amorphous InGaZnO$_4$, Ga atom (bonded to 4 O; 3.50 Å from the defect) at an O vacancy holding two H (charge +2; as one H on metal and a hydroxyl; the missing O was bonded to 1 Ga and 3 Zn; nearest metals Zn at 1.8 Å, Zn at 1.9 Å, Zn at 2.7 Å, Ga at 3.1 Å and In at 3.4 Å) / r²SCAN (remark: such values missed their lab check; a learned potential made the glass) / ⁷¹Ga quadrupole coupling constant (C_Q) -11.4 MHz / EFG asymmetry parameter η 0.74